DFT results

bilayer of PtSSe (S-Pt-Se from the bottom) on H-MoTe2 in AbA AbC stacking, stacking listed bottom to top, anions in uppercase, layers strained to a common in-plane lattice constant | rev-vdW-DF2 (remark: not checked against measurements; sensitive to the choice of valence shells) | energy measured from the AbA BcA registry: 126.15 meV per unit cell | interlayer gap Δz between the interfacial atomic planes: 3.850 Å